crystal & space group & system & measured & method & theoretical bandgap energy [eV] \\
\hline
Sc2Ge2Te5 & P-3m1 & -0.75% biaxial strain in the (0001) plane & - & rev-vdW-DF2 & 0.6 \\
orthorhombic AlAs$_{2}$In$_{2}$Sb & Imm2 & - & - & hybrid DFT (HSE06) & 0.7 \\
orthorhombic SiSe$_{2}$ (silicon diselenide) & Ibam & - & SiSe2 (phase not stated): band gap 2.4 eV & hybrid DFT (HSE06) & 2.4 \\
trigonal AlInN$_{3}$Sc & P3m1 & -1% isotropic strain within the (0001) plane & - & GLLB-SC & 3.4 \\
Al3Ga3As4Bi2 & Cm & - & - & DFT (PBE) & 0.0 \\
hexagonal WS$_{2}$ (tungsten disulfide) & P6$_{3}$/mmc & - & band gap 1.4 eV (bulk, indirect) & PW91 & 0.9 \\
trigonal ClILi$_{2}$ & P3m1 & - & - & rSCAN & 4.5 \\
GeSSb$_{2}$Te$_{3}$ & - & atomically thin sheet, -3% in-plane uniaxial strain perpendicular to the shortest lattice vector & - & DFT (PBEsol) & 0.2 \\
zinc-blende AlP & F-43m & - & band gap 2.45 eV (zincblende, 298 K, indirect) & GW (G0W0 from LDA) & 2.4 \\
tetragonal HgI$_{4}$Li$_{2}$ & I$\bar{4}$ & - & - & PBE0@PBE & 3.8 \\
Ge2Si & Imma & +0.75% shear strain between [001] and [100] & - & HSE06@PBE & 1.0 \\
B8 magnesium telluride & - & +1% isotropic strain within the (10$\bar{1}$0) plane & unstrained MgTe (phase not stated): band gap 3.49 eV & GW (G0W0 from PBE) & 1.6 \\